At the DFT-LDA level, Mn6PtNiN2 (space group P4/mmm) (-1.2% equibiaxial strain in (001)) shows a V/N of 9.6 Å3/atom. At the mBJ level, HfZr2TiO8 (space group Cmm2) shows a hole effective mass (harmonic mean over directions) of 2.422 m₀. According to DFT-LDA, LiSbO2 (space group P4mm) (uniaxially strained by +1.6% along [110], zero transverse strain) has a strain energy Es of 2.288 meV/atom and a uniaxial tensile stress (negative in compression) of 3.497 GPa. At the PET-OMAD-S (machine-learned potential) level, HgBa2Ca2Cu3O8 (space group P4/mmm) shows a V/N of 14.6 Å3/atom.